First-principles data

## CaPbHf₂O₆ (space group Imm2)
r2SCAN results
remark: doubtful
effective mass of electrons: 0.53 m0

## AgAuCdSiS₄ (space group I4̄)
MVS results
effective mass of electrons: 0.23 m0